First-principles data

Compound & Symmetry & Case & Method & Remark & Result \\
\hline
pristine (010) facet of Pnma NiSi (smallest lattice constant b) & - & N atom (bonded to 2 C and Hf, and to Ni of the surface) of intact adsorbed Hf(NEtMe)4, 0.44 nm⁻² coverage & r2SCAN on r2SCAN+rVV10 geometries & the thin slab distorts; the surface is metastable, as it has a lower form & ground-state partial charge on N from Bader analysis -1.22 e; Bader charge on core-ionised N, counting the hole's positive charge -1.18 e; Bader electrons gained by the adsorbate upon core-hole creation (overestimates the charge transfer) 0.60 \\
alpha-Al2O3 & R-3c & Re on Al's site, net spin 2 μB at charge 0 and 1 μB at charge -1 & DFT (r2SCAN) & - & generalised configuration coordinate offset ΔQ between the 0 and -1 charge states 1.49 amu^½ Å; maximum displacement of any atom between the q = 0 and q = -1 geometries 0.12 Å \\
Cl adatom on Rh(111) precovered with 9.9 AlCl per nm² & - & lateral cell area: 1.01 nm² & optB88-vdW//rev-vdW-DF2 & the same calculation in rev-vdW-DF2 missed its lab check on clean surfaces; the layer rearranges into a higher form than its reference, and a lower one may exist & binding energy to the surface (negative if bound) -1.44 eV; ΔE$_{ads}$ relative to the clean surface (positive = weaker adsorption) 2.08 eV \\
gallium zinc oxide (amorphous, 1 Ga per 2 Zn) & - & Zn atom (neighbours O at 1.93, 1.96 and 2.03 Å; H at 1.60 Å; nearest metal Zn at 2.91 Å; 1.6 Å from the defect) at an O vacancy holding two H (charge 0; as two H on metals; the missing O was bonded to 4 Zn; nearest metals Zn at 1.6 Å, Zn at 1.8 Å, Zn at 2.3 Å, Zn at 2.6 Å and Zn at 3.4 Å) & LAK ΔSCF on r2SCAN geometries & not checked against measurements; a learned potential made the glass & ΔE$_{B}$(Zn 2p) with respect to the pristine-film Zn average 0.11 eV \\
SiO$_{2}$/4H-SiC(11$\bar{2}$0) & - & Si atom (bonded to 3 O at 1.62 to 1.65 Å and 1 Si at 2.49 Å; 1.3 Å from the defect's centre; 3.8 Å into the amorphous SiO2 from the interface) at an O vacancy (charge 0; 3.9 Å into the amorphous SiO2 from the interface) in a stack & PBEsol ΔSCF on HSE06 geometries & atoms' shifts narrowly missed their lab check; one small model of the interface; the frozen core made Si's shifts 12% too large in test molecules; includes this model's interface dipole & Si 2p binding energy shift with respect to the average in the interior of defect-free 4H-SiC 2.04 eV; Si 2p ΔBE (initial-state part, ref. mean BE inside 4H-SiC without the defect) 1.01 eV; final-state (FS) part of the silicon 2p photoemission line shift from the interior average of the 4H-SiC in the absence of the defect 1.03 eV \\
c-In$_{2}$O$_{3}$ & - & C atom occupying an O lattice site, charge +3, spin 1/2, about C1 symmetry, nucleus: C with 2 O at 1.28 Å and 1 In at 2.12 Å, part of the defect, 2.12 Å from the atom with the most spin & hybrid DFT (HSE06) & this charge is never the stable one & isotropic ¹³C hyperfine coupling constant 108 MHz; dipolar ¹³C hyperfine coupling constant T (A∥ = a$_{iso}$ + 2T) 7.39 MHz; ∫(ρ↑ − ρ↓) dV over the atom's Voronoi cell 0.068 electrons; l = 0 projected spin population in the atom's PAW sphere 0.015 electrons; p-orbital spin population in the atom's PAW sphere 0.034 electrons \\
intermediate in the aqueous cleavage of the Si-N bond of Si(NH2)2(OH)-NH2 (a cluster model of silicon nitride) by F⁻ with NH4⁺ & - & 3 further explicit waters, etchant at 1 mol/L, its parts already together, associative path; at this point: adduct & ωB97M-V/SMD//B3LYP-D4 & - & Wiberg bond index (WBI) for the Si-N bond to the departing group 0.39; IAO net charge q(Si) of the central atom 1.81 e; intrinsic atomic orbital (IAO) charge of the departing nitrogen -0.77 e; Si-F Wiberg bond order (new bond) 0.50 \\
solid Cr(C7H8)(C7H5N) (C7H8 has SMILES Cc1ccccc1, C7H5N has SMILES N#Cc1ccccc1) & - & 8-formula-unit primitive cell of the Pbca molecular solid & r2SCAN-D4//rev-vdW-DF2 & the same calculation in rev-vdW-DF2 missed its lab check on differences between like compounds; melting and decomposition are ignored; this method overstates metal-organics' vapor pressures, on average over tenfold & base-10 logarithm of the vapor pressure in Pa at 25 °C -1.5; base-10 logarithm of the vapor pressure in Pa at 75 °C 1.0; base-10 logarithm of the vapor pressure in Pa at 125 °C 2.8; base-10 logarithm of the vapor pressure in Pa at 175 °C 4.2; equilibrium sublimation temperature at p = 1 Torr 378 K \\